DFT results

At the DFT (r2SCAN) level, CaMg3Hg4 (Im-3m) shows an energy of formation of -0.29 eV per atom.

According to DFT (PBE), Sc6ReSb2 (P-62m) has an energy of formation of -0.61 eV per atom.

At the hybrid DFT (HSE06) level, Mg6GeN2S (P4/mmm) shows an energy of formation of -0.75 eV per atom.

At the r2SCAN+rVV10 level, RhAsS (Pmn21) shows an energy of formation of -0.73 eV per atom.

At the r2SCAN+rVV10 level, MgSnF4 (C2/c) shows an energy of formation of -3.13 eV per atom.

At the r2SCAN+rVV10 level, ordered Cs0.6Rb0.2K0.2I (P4mm) shows an energy of formation of -1.75 eV per atom.

According to DFT (r2SCAN), Pd2PtCdTl2 (Cmmm) has an energy of formation of -0.26 eV per atom.

According to r2SCAN+rVV10, Na2PbS2 (P-3m1) has an energy of formation of -1.00 eV per atom.

At the r2SCAN+rVV10 level, Li2SO4 (I4/m) shows an energy of formation of -2.02 eV per atom. Measurements on Li2SO4 (monoclinic, P21/c) find a formation enthalpy of -1436 kJ/mol.

According to DFT (r2SCAN), BaAg2Sn2 (I4/mmm) has an energy of formation of -0.43 eV per atom.

According to DFT (r2SCAN), Li4PdHg2Cd (R3m) has an energy of formation of -0.35 eV per atom.

At the DFT (PBE) level, BaAcIn6 (Fm-3m) shows an energy of formation of -0.34 eV per atom.

According to DFT (r2SCAN), GaRhO3 (P63/mmc) has an energy of formation of -1.50 eV per atom.

At the DFT (r2SCAN) level, KNdGeS4 (P21) shows an energy of formation of -1.47 eV per atom.

At the DFT (r2SCAN) level, ordered Ga0.375Al0.625 (Cmmm) shows an energy of formation of 0.07 eV per atom.

According to r2SCAN+rVV10, Mg2HfB6 (P6/mmm) has an energy of formation of -0.46 eV per atom.

At the DFT (r2SCAN) level, La2Ir3Ga (R-3m) shows an energy of formation of -0.80 eV per atom.

At the hybrid DFT (HSE06) level, LiBeAs (Pnma) shows an energy of formation of -0.56 eV per atom.

At the r2SCAN+rVV10 level, BaSnTe2 (R-3m) shows an energy of formation of -1.13 eV per atom.

According to DFT (r2SCAN), Li2Pt2B (P4/mbm) has an energy of formation of -0.64 eV per atom.

According to DFT (r2SCAN), LiPdF2 (R-3m) has an energy of formation of -2.12 eV per atom.

At the DFT (r2SCAN) level, Li2SrNi2Si2 (R-3m) shows an energy of formation of -0.34 eV per atom.

According to r2SCAN+rVV10, TaOIBr (C2/m) has an energy of formation of -1.63 eV per atom.

At the DFT (PBEsol) level, double perovskite Ba2InNbO6 shows an energy of formation of -2.70 eV per atom.